Ru3Mo [#59] | DFT-r2SCAN | reflectance trough wavelength: 570 nm | reflectance at the dip: 64 %
LiMn5I12 [C2/m] | r²SCAN+U+rVV10 | Li-site Vzz: 0.00 ×10²¹ V/m²